Simulation summary

compound, space group, functional, remark, ΔE_mix vs. I-42d KBO2 and I-42d LiBO2 [meV per atom]
KLiB2O4, I-4, SevenNet-0 (machine-learned potential), doubtful: the cell and its end members may not have kept one structure, 143.9